DFT results

formula & system & theory & remark & C_Q(¹⁷O) [MHz] & asymmetry parameter η of the electric field gradient tensor \\
\hline
reduced-density amorphous InGaZnO$_{4}$ (ρ = 5.24 g cm⁻³) & O atom (bonded to 2 In and 2 Zn; to 1 In and 2 Zn without the defect; 3.17 Å from the defect) at an O vacancy (charge +2; the missing O was bonded to 3 In and 1 Zn; nearest metals In at 2.4 Å, In at 2.6 Å, Zn at 2.8 Å, In at 3.2 Å and Zn at 3.3 Å) & r2SCAN meta-GGA & such values missed their lab check; a learned potential made the glass; includes a lasting rearrangement of the glass & 1.87 & 0.15 \\